First-principles data

* ScSeBr (space group Cmcm): HSE06+D3 theoretical direct band gap 2.46 eV, mass per unit volume 4.19 g/cc, ΔE vs. competing phases 33 meV per atom
* 12R-PbI2 (space group R-3m): DFT-HSE06 theoretical direct band gap 2.92 eV [expt.: PbI2 (hexagonal, P-3m1): band gap = 2.32 eV (298 K)]
* BiCsO2 (space group C2/c): r²SCAN+rVV10 theoretical direct band gap 2.65 eV
* MgCaNa2F6 (space group P2_1/c): DFT-r2SCAN theoretical direct band gap 7.72 eV